Computed values

[the study of doping limits (r²SCAN, against HSE06's band edges)] chalcopyrite magnesium silicon arsenide: n-type doping limit below the conduction band minimum = 0.07 eV, p-type dopability limit above the valence band edge = 0.04 eV, min(n-type doping limit below CBM, p-type doping limit above VBM) = 0.04 eV
[the study of doping limits (r²SCAN, against HSE06's band edges)] Ca10Si3O12(SO4)3F2 (#174): n-type doping limit below the conduction band minimum = 3.19 eV, p-type dopability limit above the valence band edge = 1.73 eV